Simulation summary

* Al(SCN)S (P2₁/m, #11): DFT (LDA) calculated density 2.37 g/cm³
* KCdSb (P4/nmm, #129): DFT-r2SCAN calculated density 4.70 g/cm³, cohesive energy 2.02 eV atom⁻¹
* LaHoO₂Te (P4/nmm, #129): DFT-r2SCAN calculated density 7.49 g/cm³, energy relative to competing phases 22 meV atom⁻¹
* K₂TiH₆ (P-62m, #189): r2SCAN+rVV10 calculated density 2.17 g/cm³, energy relative to competing phases -9 meV atom⁻¹, cohesive energy 2.65 eV atom⁻¹
* Er₂AlGe₂ (P4/mbm, #127): DFT-r2SCAN calculated density 8.29 g/cm³, energy relative to competing phases 19 meV atom⁻¹, N(EF) 0.31 per eV per atom
* BiRhSe (P213): r2SCAN+rVV10 calculated density 10.32 g/cm³, energy relative to competing phases -110 meV atom⁻¹, cohesive energy 4.19 eV atom⁻¹; vs lab value: density 10.47 g/cm³ (pyrite type, 298 K, ordered, X-ray density)
* K₂Nb₂WO₉ (P3m1, #156): DFT-r2SCAN calculated density 5.27 g/cm³, energy relative to competing phases 30 meV atom⁻¹, cohesive energy 6.07 eV atom⁻¹
* La₂Ga₂P (R-3m, #166): r2SCAN+rVV10 calculated density 5.91 g/cm³, energy relative to competing phases -1 meV atom⁻¹, cohesive energy 4.84 eV atom⁻¹, N(EF) 0.34 per eV per atom
* TmMgZn₂ (Fm-3m, #225): DFT-r2SCAN calculated density 7.15 g/cm³, energy relative to competing phases -22 meV atom⁻¹, N(EF) 0.32 per eV per atom
* Ti3Sn (Cmcm): DFT-r2SCAN calculated density 6.04 g/cm³, N(EF) 0.68 per eV per atom; vs lab value: Ti3Sn (P63/mmc): density 6 g/cm³
* RhSn4 (P3121): DFT-r2SCAN calculated density 8.23 g/cm³, energy relative to competing phases 25 meV atom⁻¹, cohesive energy 3.92 eV atom⁻¹, N(EF) 0.35 per eV per atom
* YAl₃ (I4/mmm, #139): DFT-r2SCAN calculated density 3.54 g/cm³, energy relative to competing phases 178 meV atom⁻¹, cohesive energy 4.01 eV atom⁻¹, N(EF) 0.48 per eV per atom; vs lab value: YAl3 (phase not stated): density 3.613 g/cm³ (X-ray density)
* SrB₂H₆ (R-3, #148): DFT-r2SCAN calculated density 2.31 g/cm³, energy relative to competing phases 40 meV atom⁻¹, cohesive energy 3.54 eV atom⁻¹
* LiGeCl3 (P63): DFT-r2SCAN calculated density 2.51 g/cm³, energy relative to competing phases 40 meV atom⁻¹, cohesive energy 3.21 eV atom⁻¹
* Ca₃PbN (Pm-3m, #221): DFT-r2SCAN calculated density 4.81 g/cm³, cohesive energy 3.70 eV atom⁻¹, N(EF) 0.55 per eV per atom
* MgP₄ (P2₁/c, #14): DFT-r2SCAN calculated density 2.49 g/cm³, energy relative to competing phases -111 meV atom⁻¹, cohesive energy 3.45 eV atom⁻¹; vs lab value: density 2.56 g/cm³ (CdP4 type, powder, directly measured density)